Q: What does r²SCAN+rVV10 give for monoclinic BaAgCdCl6 (space group C2, monoclinic)?
A: The field gradient Vzz (Ag) is -9.48 ×10²¹ V/m², the field gradient's asymmetry (Ag) is 0.01, the field gradient Vzz (Ba) is -3.69 ×10²¹ V/m², the field gradient's asymmetry (Ba) is 0.05, the quadrupole coupling size (Ba) is 21.0 MHz and the highest NQR line (Ba) is 10.5 MHz.

Task: estimate the r2SCAN result for Hf2FePd (space group P4/mmm).
Answer: largest spin moment within a sphere 1.75 μB

Task: estimate the r²SCAN+U result for monoclinic CaMnF6 (space group C2/m, monoclinic).
Answer: electrons per atom (filled shells, Mn 3d) 4.5, band centre from the valence band top (filled shells, Mn 3d) -3.24 eV, electrons per atom (filled shells, F 2p) 5.6 and band centre from the valence band top (filled shells, F 2p) -1.66 eV

Task: estimate the r2SCAN result for tetragonal LiPa5Se8 (space group I-4, tetragonal).
Answer: plasma frequency 0.61 eV, rms Fermi velocity 0.92 ×10⁵ m/s, resistivity times mean free path 148 ×10⁻¹⁶ Ω m², lowest plasma frequency 0.60 eV, highest plasma frequency 0.61 eV and resistivity times mean free path along best axis 141 ×10⁻¹⁶ Ω m²